Calculated properties

Within DFT (r2SCAN), ordered Si₀.₅Ge₀.₅ (No. 8) is found to have a ΔHf of 0.03 eV atom⁻¹.
Al₃B₅N₈ (No. 44) was studied in DFT-PBEsol, where its calculated band-gap energy equals 1.57 eV.
Within PET-OMat-S (machine-learned potential), GeSnO₃ (No. 38) (under an applied pressure of 2.5 GPa) is found to have a volume per atom of 13.6 A^3/atom.
FeBi₂ScO₆ (No. 146) (-0.5% equibiaxial strain in (0001)) was studied in DFT-PBE, where its volume per atom equals 13.5 A^3/atom.
Within DFT-PBEsol, Mg4H7F (Amm2) is found to have a calculated band-gap energy of 3.74 eV.
HfGeSi₂O₈ (No. 156) (under an applied pressure of 1.5 GPa) was studied in DFT (r2SCAN), where its (V − V0)/V0 equals -1.184 %.
face-centered cubic barium was studied in revTPSS, where its calculated band-gap energy equals 0.00 eV. Experimentally, Ba (phase not stated) has a band gap of 0 eV (metallic, no gap).
Within PET-OMat-S+D3(BJ) (machine-learned potential), HgClI (P-4m2) (+4.5% shear strain between [100] and [001]) is found to have an E_strain of 0.550 meV per atom and a shear stress σs of 0.192 GPa.
Within PBE+D3(BJ), ordered ReS₁.₂₅Se₀.₇₅ (No. 6) is found to have a calculated band-gap energy of 0.00 eV.
HgP₄ (No. 14) was studied in DFT (r2SCAN), where its mh* (harmonic average over directions) equals 0.314 m₀, its Voigt–Reuss–Hill shear modulus equals 21.93 GPa, its aggregate Young's modulus Y (VRH) equals 56.50 GPa, its Poisson's ratio (Hill) equals 0.288 and its polycrystalline longitudinal sound velocity equals 3.855 km/s.
GeSiN2O (Cm) (-2.4% biaxial strain in the (001) plane) was studied in PET-MAD-S 1.6 (machine-learned potential), where its volume per atom equals 12.4 A^3/atom.
PdSn (Pnma) (-2% biaxial strain in the (100) plane) was studied in DFT-PBEsol (remark: doubtful), where its E_strain equals 6.016 meV per atom.
SnGe₂SiO₈ (No. 47) was studied in PBE+D3(BJ), where its calculated band-gap energy equals 1.33 eV.
Within DFT (LDA), ReW₂O₉ (No. 164) is found to have a ΔHf of -2.38 eV atom⁻¹.
Within PET-OMat-S (machine-learned potential), HfCdO₂Se (No. 123) is found to have a bulk modulus B0 of 99 GPa.
B1 indium antimonide (+1% equibiaxial strain in (001)) was studied in SevenNet-l3i5 (machine-learned potential), where its E_strain equals 1.785 meV per atom and its mean in-plane stress σ∥ (positive = tensile) equals 0.964 GPa.